First-principles data

Crystal	Symmetry	Case	Method	Result
V2O2IBr3	P1	-	optB88-vdW	net spin moment 0.2 μB per atom
Zn3CdS3Te	P3m1	at 1 gigapascals	MACE-MPA-0 (machine-learned potential)	volume per atom 24 Å³ per atom
Ti3NbSb2P2	P3m1	ε_[0001] = -1.5%, uniaxial	PET-OMat-S (machine-learned potential)	energy relative to the unstrained structure 1.507 meV/atom; uniaxial stress (+ tensile, − compressive) -1.760 GPa
Rb4AuBr3	Cmmm	-	r2SCAN	min. optical phonon freq. at Γ (imag. as negative) 27.42 1/cm